At the rSCAN level, rocksalt potassium fluoride shows an average electron effective mass of 0.55 m_0. At the DFT (PBEsol) level, a (10-10) film of ZnO (about 11 Å thick, with Ni for the outermost Zn) shows an E_vac − E_F of 5.49 eV. According to AM05, the potassium chloride (001) surface (18.7 Å film) (remark: doubtful: it includes the strain energy of another functional's geometry) has a specific surface energy of 0.08 J m⁻². As measured, the (001) surface of KCl (Fm-3m) has a surface energy of 0.11 J/m² (single crystal, (001) face, 298 K, in air, cleavage). According to DFT (PBE), the V_Ge× defect in magnesium metagermanate (space group R32, rhombohedral) (40-atom cell, from the pure elements) has an E_form of 9.95 eV. At the DFT (PBE) level, the MoTa (100) surface (space group Cmmm, orthorhombic) (9.7 Å film) shows an E_vac − E_F of 3.87 eV. At the DFT (LDA) level, a free-standing 2D crystal of α-molybdenum trioxide (1 layer) shows a hole effective mass (harmonic mean over directions) of 1.137 m_0. At the r2SCAN+SOC level, Cd substituting for Cu (next to 8 Al and 3 Co) in CoNiCu2Al6 (space group P3m1) (1 in 6) shows a DOS near E_F (about ±0.4 eV) of 0.203 states/eV per atom. According to SevenNet-0+D3(BJ) (machine-learned potential), GaSSeTl (space group P3m1, trigonal) (remark: without LO-TO splitting) has a top zone-centre optical mode of 251 cm^-1. At the DFT (r2SCAN) level, the Ru_Co defect (site 4 of 6) in Co6Fe6NiPt (space group P4mm, tetragonal) (16.7% Ru) shows a DOS near E_F (about ±0.4 eV) of 0.643 states/eV per atom, a spin polarisation in the vicinity of the Fermi level of -30.62 %, a total magnetic moment per cell of 28.34 μB and a maximum site-projected spin moment of 3.106 μB. According to DFT (PBEsol), the V_Mg× defect in BaLaMg4 (space group F-43m, cubic) (24-atom cell) has a DOS near E_F (about ±0.4 eV) of 0.993 states/eV per atom. At the PW91 level, the V_Ti× defect in NbSi4Ti (space group Amm2, orthorhombic) (30-atom cell, from the pure elements) (remark: doubtful: it includes the strain energy of another functional's geometry) shows an E_form of 1.95 eV. According to DFT (r2SCAN), a neutral Ta vacancy (site 2 of 2) in Ta3Nb2C5 (space group C2/m) (30-atom cell) has an avg. 1NN radial relaxation around the defect (+ outward, − inward) of 0.053 angstrom and a greatest distance moved by any host atom of 0.152 angstrom. According to r2SCANh, N substituting for C (site 3 of 5) in SnSi4C5 (space group R3m) (6.67% N) (remark: doubtful) has a total magnetic moment per cell of 0.112 μB and a maximum site-projected spin moment of 0.007 μB. At the PET-OMAD-S (machine-learned potential) level, Si substituting for As (next to 2 Al and 2 Ga) in Ga2AlAs3 (space group P2) (1 in 12) shows a substitution energy E_sub of 1.42 eV. At the DFT (PBEsol) level, a neutral Bi-on-Mn antisite in KMnBi (space group P4/nmm) (24-atom cell, from the pure elements) shows an E_form of 0.48 eV. At the PET-OMat-S (machine-learned potential) level, the Ni2Pt (001) surface (space group P2/m, monoclinic) (12.5 Å film) shows a specific surface energy of 1.53 J m⁻². At the PBEsol+D3(BJ) level, the V_Si× defect in ordered Ge0.5Si0.5O2 (space group P-421m, tetragonal) (24-atom cell, from the pure elements) (remark: doubtful: it includes the strain energy of another functional's geometry) shows an E_form of 14.76 eV. At the DFT (PBEsol) level, Ge substituting for As in LiBeAs (space group P4/nmm) (1 in 8) (remark: doubtful) shows a substitution energy E_sub of 1.25 eV. At the DFT (PBEsol) level, the CoFe (110) surface (space group Pm-3m, cubic) (15.4 Å film) (remark: doubtful: the cells may differ in a second way, such as a distortion that only some of them made, so their differences needn't come from the stated change) shows an E_vac − E_F of 4.93 eV. According to DFT (PBEsol), the titanium nitride (001) surface (16.8 Å film) has an E_vac − E_F of 3.00 eV. Experiment gives TiN (Fm-3m) a work function of 4.7 eV. According to DFT (PBEsol), the (0001) surface of β-Ge3N4 (space group P63/m) (4.7 Å film) has an ionization potential of 6.16 eV. At the DFT (r2SCAN) level, the F_O defect (next to 3 Cd and 1 Zn) in ordered Cd0.5Zn0.5O (space group R3m, rhombohedral) (1 in 14) shows a substitution energy E_sub of -1.03 eV. At the DFT (PBE) level, zinc orthotellurate (space group R3, rhombohedral) shows a calculated electronic gap between occupied and empty levels of 1.384 eV. At the DFT (r2SCAN) level, HfMoN2 (space group P-6m2) (remark: doubtful: it includes the strain energy of another functional's geometry) shows a ΔE_f of -1.01 eV/atom.